First-principles data

Y2IrSe5 [P-1], no spin | r2SCAN+rVV10 | heat of formation: -1.29 eV atom⁻¹
SrMnO2(SO4) [P21/m] | r2SCAN+U | heat of formation: -2.14 eV atom⁻¹
Co2CuGa4 [P4/mmm] | DFT-r2SCAN | heat of formation: -0.14 eV atom⁻¹
ThC [P63/mmc, no. 194] | DFT-r2SCAN | heat of formation: -0.08 eV atom⁻¹ [expt.: ThC (face-centred cubic, Fm-3m): formation enthalpy -123.8 kJ/mol (298 K)]
Na4WSe4S [P-1, no. 2] | DFT-r2SCAN | heat of formation: -0.97 eV atom⁻¹
Sr6GeRu3SbO18 [P1, no. 1] | DFT-r2SCAN | heat of formation: -2.18 eV atom⁻¹
Ra2Ba4Au3Sb3 [P-3m1] | r2SCAN+rVV10 | heat of formation: -1.06 eV atom⁻¹
Sr2HfVC2N2 [P63/mmc] | DFT-r2SCAN | heat of formation: -0.84 eV atom⁻¹
Co2InAlO6 [R3, no. 146], without spin polarization | r2SCAN+U | heat of formation: -1.87 eV atom⁻¹
YMn2Co2Ga2Ge2 [I4mm, no. 107] | DFT-r2SCAN | heat of formation: -0.37 eV atom⁻¹
NaSrAs [P4/nmm] | DFT-r2SCAN | heat of formation: -1.04 eV atom⁻¹
ZrRu2O5 [Cmcm, no. 63] | DFT-r2SCAN | heat of formation: -1.79 eV atom⁻¹
FeGaGe2 [P42/mnm, no. 136] | DFT-r2SCAN | heat of formation: 0.17 eV atom⁻¹
SiSb4 [P-3m1, no. 164] | r2SCAN+rVV10 | heat of formation: 0.06 eV atom⁻¹
Th2Tc3Co [C2/m, no. 12] | DFT-r2SCAN | heat of formation: -0.11 eV atom⁻¹
AgMoPO4F2 [I-4] | r2SCAN+rVV10 | heat of formation: -2.12 eV atom⁻¹
ZrNbF6 [Fm-3m, no. 225] | DFT-r2SCAN | heat of formation: -3.38 eV atom⁻¹
AlSn2Se5F [P21/c, no. 14] | r2SCAN+rVV10 | heat of formation: -1.01 eV atom⁻¹
MgTiCl4 [P2/c, no. 13] | r2SCAN+rVV10 | heat of formation: -2.03 eV atom⁻¹
HfTiSe3 [P21/m, no. 11] | r2SCAN+rVV10 | heat of formation: -1.44 eV atom⁻¹
Ti4Si [P-1, no. 2] | DFT-r2SCAN | heat of formation: -0.40 eV atom⁻¹
Ba2Sb2Te5 [Pnnm, no. 58] | r2SCAN+rVV10 | heat of formation: -1.01 eV atom⁻¹
ilmenite-type AgSbO3 | r2SCAN+rVV10 | heat of formation: -1.17 eV atom⁻¹
Eu3Cu2Se4 [R-3m, no. 166] | DFT-r2SCAN | heat of formation: -1.57 eV atom⁻¹
Li9Be2As2O2Cl3 [I4/mmm, no. 139] | SCAN | heat of formation: -1.54 eV atom⁻¹
Na2ZrI6 [P-31m, no. 162] | r2SCAN+rVV10 | heat of formation: -1.20 eV atom⁻¹
Mg2MnNi3 [R-3m, no. 166] | DFT-r2SCAN | heat of formation: -0.17 eV atom⁻¹
Nb7Ge [Pmna, no. 53] | DFT-r2SCAN | heat of formation: -0.19 eV atom⁻¹
BeAs2O6 [C2] | r2SCAN+rVV10 | heat of formation: -1.68 eV atom⁻¹
Ta2MoN [P21/m, no. 11] | DFT-r2SCAN | heat of formation: -0.71 eV atom⁻¹
NbFeNiAs [Pmm2] | r2SCAN+rVV10 | heat of formation: -0.36 eV atom⁻¹
ZnSi2Bi2 [P-1, no. 2] | r2SCAN+rVV10 | heat of formation: 0.07 eV atom⁻¹